Simulation summary

| Compound | Symmetry | Case | Method | Remark | Result |
|---|---|---|---|---|---|
| ordered Ga2Si0.75Ge0.25O | C2 | - | r²SCAN | - | a 7.126 angstrom; b 10.52 angstrom; cell parameter along the c axis 7.128 angstrom; density 4.840 g/cm^3; average nearest-neighbour interatomic distance 2.148 angstrom; conventional unit-cell parameter β 90.11 deg |
| RuPd2NiSi4 | Pm | -1% uniaxial deformation along [010] | r²SCAN | - | a 5.585 angstrom; b 3.117 angstrom; cell parameter along the c axis 6.268 angstrom; density 7.380 g/cm^3; average nearest-neighbour interatomic distance 2.379 angstrom; distance from ruthenium to the closest atom in its first coordination shell 2.421 angstrom |
| ordered ZrS0.2Se1.8 | P3m1 | 4.5 GPa | HSE06+D3 | - | a 3.680 angstrom; cell parameter along the c axis 29.06 angstrom; density 5.840 g/cm^3; average nearest-neighbour interatomic distance 2.636 angstrom; distance from selenium to the closest atom in its first coordination shell 2.650 angstrom; d_max from Se to its first coordination shell 2.664 angstrom |
| Cr3Al2B2 | Cmmm | - | r²SCAN | not the ground state | a 2.934 angstrom; b 17.12 angstrom; cell parameter along the c axis 2.952 angstrom; density 5.189 g/cm^3; average nearest-neighbour interatomic distance 2.139 angstrom; distance from aluminum to the closest atom in its first coordination shell 2.258 angstrom |
| Nb5Mn | P4/mmm | - | r²SCAN | - | a 3.196 angstrom; cell parameter along the c axis 9.821 angstrom; density 8.597 g/cm^3; average nearest-neighbour interatomic distance 2.760 angstrom |
| IrCo6 | R-3m | - | r²SCAN | - | a 2.563 angstrom; cell parameter along the c axis 42.88 angstrom; density 11.15 g/cm^3; average nearest-neighbour interatomic distance 2.490 angstrom |
| GdNi2P2 | I4/mmm | - | PBEsol | - | a 3.849 angstrom; cell parameter along the c axis 9.321 angstrom; density 8.095 g/cm^3; average nearest-neighbour interatomic distance 2.395 angstrom |
| Zn7S5SeTe | R3m | +1.5% uniaxial strain along [0001] | HSE06 | - | a 3.922 angstrom; cell parameter along the c axis 68.72 angstrom; density 4.487 g/cm^3; average nearest-neighbour interatomic distance 2.390 angstrom; distance from sulfur to the closest atom in its first coordination shell 2.349 angstrom; d_max from S to its first coordination shell 2.390 angstrom |